First-principles data

Compound; Symmetry; Case; Functional; Electronic density of states near the Fermi level (within about 0.2 eV) [states/eV per atom]
Li2B; R-3m, No. 166; in the Mg2B lattice; HSE06; 0.236